When RbNa2Bi (space group Pmmn) is calculated with r2SCAN+rVV10 shifted to the HSE06 gap, the n (E ∥ a, λ = 589 nm) is 3.64, the RI at 589 nm (along b) is 3.22 and the refractive index for 589 nm light polarised parallel to the c-axis is 3.56.